Computed values

Crystal  Case  Theory  Remark  log10 of the forward rate constant in s⁻¹ at 200 °C, per site at unit coverages  log10 of the forward rate constant in s⁻¹ at 300 °C, per site at unit coverages  log10 of the forward rate constant in s⁻¹ at 400 °C, per site at unit coverages
reaction Ir(cod)(Cp)* + O* → Ir(cyclo[CCH2CH2CHCHCH2CH2CH])(Cp)* + OH* on Ir(211) precovered with 7.7 O per nm²  1.82 nm² cell, cod: 1,5-cyclooctadiene  harmonic transition-state theory on RPBE//rev-vdW-DF2  may be too fast, as any rise to the separated fragments isn't counted  8.5  9.4  10.0